According to HSE06, substitutional nitrogen on the sulfur site in In2BaS2Se2 (Cccm) (1 out of 8) has a lattice constant a of 6.677 Å, a lattice constant b of 11.33 Å, a lattice constant c of 11.09 Å, a mean distance from the doped site to its 2 nearest neighbours of 2.157 Å and a change in volume per atom of -1.538 %.
At the PBEsol level, substitutional cadmium on the indium site in In2Au4Pd (Cmmm) (1 out of 8) shows a density of states within about 0.4 eV of the Fermi level of 0.354 states/eV per atom.
At the r²SCAN level, a neutral Cu-on-Se antisite in KCuSe (P63/mmc) (24-atom cell) shows a mean outward shift of the defect site's first shell of neighbours of 0.027 Å and a largest shift of a host atom of 0.027 Å.
According to r2SCAN+D3(BJ), a 2D sheet of 1T-HfS2 (1-layer) has a hole mass (harmonic mean over directions) of 0.268 m_e.
At the r²SCAN level, URe2 (P63/mmc) shows an energy of formation of 0.02 eV/atom.
At the HSE06 level, substitutional lead on the indium site in In2Sc6O (Fm-3m) (1 out of 8) shows a density of states within about 0.4 eV of the Fermi level of 0.861 states/eV per atom.
According to HSE06, Rh4AuIr27 (Cmmm) has a density of states within about 0.4 eV of the Fermi level of 0.703 states/eV per atom.
According to HISS, substitutional selenium on the tellurium site in Li8N2Te (I4_1md) (1 out of 4) has a calculated widest gap near the Fermi level of 3.805 eV and a calculated gap between filled and empty levels of 3.805 eV.
According to HSE06, substitutional arsenic on the germanium site in Ru2YGe2 (I4/mmm) (1 out of 10) (remark: doubtful: it includes the strain energy of another functional's geometry) has a substitution energy of -0.62 eV.
According to MS1, SiBiTe3 (R-3) (remark: doubtful: it includes the strain energy of another functional's geometry) has an energy of formation of -0.15 eV/atom.
At the r2SCAN+rVV10 level, Pb6Se2SBr6 (C2/m) shows a mean distance from Se to its 6 nearest neighbours of 3.077 Å and a mean distance from S to its 6 nearest neighbours of 3.016 Å.
At the PET-OMat-S (machine-learned potential) level, AgPt5Ca6 (Cmmm) shows a shear modulus (Hill average) of 18.96 GPa, a Young's modulus (Hill average) of 51.73 GPa, a Poisson's ratio (Hill average) of 0.364, a longitudinal speed of sound in a polycrystal of 3.267 km/s, a transverse speed of sound in a polycrystal of 1.510 km/s and an elastic Debye temperature of 180.6 K.